Calculated properties

DFT-PBE run on Au3Rb4I7 (#160) finished: magnetic moment = 0.00 μB per atom
DFT-r2SCAN run on NbPO4 (Cmcm) finished: magnetic moment = 0.00 μB per atom
DFT-r2SCAN run on Pd2LiF5 (#20) finished: magnetic moment = 0.00 μB per atom
DFT-PBE run on Ga8Eu3 (#71) finished: magnetic moment = 1.90 μB per atom
DFT-r2SCAN run on ZrCrAgSe4 (#74) finished: magnetic moment = 0.00 μB per atom
DFT-r2SCAN run on Sr2SbI (#194) finished: magnetic moment = 0.00 μB per atom
r²SCAN+rVV10 run on V2PbO6 (#12) finished: magnetic moment = 0.00 μB per atom
DFT-r2SCAN run on ArSi3O6 (#141) finished: magnetic moment = 0.00 μB per atom